First-principles data

| crystal | symmetry | theory | remark | ΔH$_{f}$ [eV atom⁻¹] |
|---|---|---|---|---|
| Cu$_{4}$PtNb | No. 216 | HSE06 | doubtful: it includes the strain energy of another functional's geometry | -0.16 |
| Al$_{4}$CuLaGe$_{2}$ | No. 166 | vdW-DF | - | -0.40 |
| CdCa$_{2}$O$_{3}$ | No. 12 | PBEsol | - | -2.41 |
| FeTi$_{4}$ | No. 87 | LDA | doubtful: it includes the strain energy of another functional's geometry | -0.17 |
| ordered VHfS$_{2.5}$Se$_{1.5}$ | No. 6 | r²SCAN+D3(BJ) | doubtful: it includes the strain energy of another functional's geometry | -1.32 |
| Al$_{3}$Au$_{5}$ | No. 65 | PBEsol | - | -0.30 |
| MnBi₂AlO₆ | R3 | BEEF-vdW | - | -1.78 |
| SnZnLi$_{2}$S$_{4}$ | No. 7 | r2SCAN | - | -1.07 |
| Hf2S3Se | Cm | r²SCAN+D3(BJ) | - | -1.37 |
| TiPSe | No. 71 | r2SCAN | doubtful: it includes the strain energy of another functional's geometry | -1.04 |
| CuMnLaP$_{2}$ | No. 22 | SOGGA | doubtful: it includes the strain energy of another functional's geometry | -0.87 |
| Ni$_{5}$Ta | No. 189 | RPA@r²SCAN | - | -0.22 |